Computed values

compound & symmetry & theory & bulk modulus B [GPa] \\
\hline
BaSrSi8O18 & P312 & SevenNet-0 (machine-learned potential) & 127 \\